First-principles data

## Sn$_{3}$Co$_{4}$YSb$_{9}$ in R3
r2SCAN results
total magnetic moment per atom: 0.00 μB/atom

## NdLiTe$_{5}$Se in P2$_{1}$/m
r2SCAN, from the Fermi surface results
average plasma frequency: 7.10 eV